Computed values

compound & symmetry & system & functional & remark & energy relative to the R3m order with 29% unlike pairs [meV/atom] \\
\hline
Mg3Zn4O7 & R3m & R3m order with 14% unlike pairs & LAK & doubtful: it includes the strain energy of another functional's geometry & 2.945 \\